Simulation summary

TMGa adsorbed on the clean W(110) surface, 0.88 intact molecules per nm² by r²SCAN+rVV10 (remark: at best metastable, as a reacted form is lower in r2SCAN+rVV10) => shortest bond length between an Ga atom of the adsorbate and an W atom of the surface 2.73 Å, shortest bond length between an C atom of the adsorbate and an W atom of the surface 2.38 Å, shortest bond length between an H atom of the adsorbate and an W atom of the surface 2.11 Å, largest change in d(Ga–C) from the free to the adsorbed molecule 0.160 Å, largest change in d(C–H) from the free to the adsorbed molecule 0.040 Å